Al1 Lu1 O6 W1 (space group P312) by DFT (PBEsol) => effective mass of electrons 1.10 m₀